Formula; Symmetry; Case; Method; Remark; Isotropic ⁶⁹Ga hyperfine coupling a [MHz]; Axial ⁶⁹Ga hyperfine coupling b (A∥ = a + 2b) [MHz]
wurtzite GaN; P63mc; Li on Ga's site next to interstitial Li, charge +1, spin 1, about Cs symmetry, nucleus: Ga with 4 N at 1.91 to 1.98 Å and 1 Li at 2.63 Å, 1.98 Å from the atom with the most spin, mean of 2 alike; DD-PBE0 on HSE06 geometries; the isotropic part lacks core polarization; -45.8; 1.09
beta-Ga2O3; C2/m; Fe on Ga's site next to interstitial Li, charge +1, spin 5/2, on the Ga site with 6 O at a mean 2.00 Å, about C1 symmetry, nucleus: Ga with 4 O at 1.83 to 1.86 Å, 3.3 Å from the atom with the most spin; DD-PBE0 on HSE06 geometries; the isotropic part lacks core polarization; 5.16; 0.79
zinc-blende GaAs; F-43m; Ga-site B adjacent to a Ga-on-As antisite defect, charge -1, spin 1/2, about Cs symmetry, nucleus: Ga with 3 As at 2.46 to 2.52 Å and 1 Ga at 2.52 Å, 2.52 Å from the atom with the most spin, mean of 2 alike; HSE06; the isotropic part lacks core polarization; 545; 42.4